Simulation summary

When ZnCd$_2$Rh$_5$B$_2$ (space group P4/mbm, #127) is calculated with a learned potential, at 300 K with vibrations, on a structure that the potential relaxed and DFT didn't, the MLIP atomic volume at room temperature with phonon contributions is 13.10 A^3/atom.

When orthorhombic ordered Sr$_{0.5}$Ca$_{0.5}$SeS (space group F222, orthorhombic) is calculated with a calculation of effective masses (r2SCAN on HSE06+D3's structure, without spin-orbit coupling), the r2SCAN-calculated average m$_h$* is 0.47 m₀, the electron DOS mass is 1.26 m₀, the m*$_e$ along the lightest axis is 0.18 m₀, the maximum directional electron effective mass is 1.92 m₀, the energy separation to the next conduction band at the CBM is 0.95 eV and the hole DOS mass is 0.59 m₀.

We ran r2SCAN+rVV10 on monoclinic Th$_5$SiSb$_3$ (space group C2/m, monoclinic) and found that its calculated bandgap energy is 0.00 eV.

We ran r2SCAN on cubic Li$_2$LaSb (space group Fm$\bar{3}$m, cubic) and found that its E$_f$ is -0.60 eV/atom.